| compound | space group | system | theory | remark | result |
|---|---|---|---|---|---|
| one K atom on free-standing monolayer h-BN with a V_B + 3 O complex (single B vacancy, 3 rim atoms replaced by O) | - | - | r2SCAN+rVV10 | this method missed its lab check | binding energy at the most stable site, relative to the free atom (positive = bound) 0.49 eV; energy at the penetration transition state, referenced to the free atom 5.77 eV; most favourable site energy per K atom relative to bulk K 0.43 eV; energy of the penetration transition state referenced to bulk K 6.69 eV; most favourable site energy, adatom on the perfect sheet taken as zero -0.30 eV; transition-state energy for passing through the sheet, relative to an adatom on the pristine sheet 5.96 eV |
| zinc-blende GeSi | F-43m | Nb on Ge's site, ordered model, charge +1, Nb relaxed off the site | DFT-r2SCAN | - | off-centre shift of niobium relative to the lattice site 0.86 angstrom |